DFT results

[SevenNet-0 (machine-learned potential)] AlB2MnV in Amm2, (010) facet, d_slab = 5.8 Å: specific surface energy = 2.7 J m-2
[DFT-PBE] wurtzite aluminum phosphide in P63mc, (10-10) facet, d_slab = 16.7 Å (remark: doubtful: it includes the strain energy of another functional's geometry): specific surface energy = 0.8 J m-2
[DFT-PBE] CoNiSi in F-43m, (110) facet, d_slab = 3.8 Å: specific surface energy = 1.6 J m-2
[MEAM (force field)] CoPd in Pmmn, (100) facet, d_slab = 7.9 Å: specific surface energy = 2.0 J m-2